At the r²SCAN level, P on Si's site at the C core of the basal 90° Shockley partial in SiC (P63mc) (4H polytype, Burgers vector 1/3⟨1-100⟩, line along ⟨11-20⟩, glide plane (0001), core structure: glide set, with the single-period reconstruction, one defect per 12.3 Å of line) shows a distance from P to its nearest atom (at the core, charge +1) of 1.75 Å, a Löwdin charge of P (at the core, charge +1) of 1.32 e, a distance of its best site from the core's centre (charge +1) of 2.3 Å and an excess Voronoi volume of its best site in the clean core (charge +1) of -5.9 %.
At the RPBE level, P on Co's site at the basal ⟨a⟩ edge dislocation in cobalt metal (P6₃/mmc, no. 194) (Burgers vector b = 1/3⟨11-20⟩, dislocation line ∥ ⟨1-100⟩, glide plane (0001), defect spacing along the line 8.7 Å) shows a distance from P to its nearest atom (at the core) of 2.32 Å, a Löwdin charge of P (at the core) of -0.49 e, a Hirshfeld moment of P (at the core) of 0.06 μB, a distance of its best site from the core's centre of 5.0 Å and an excess Voronoi volume of its best site in the clean core of -2.4 %.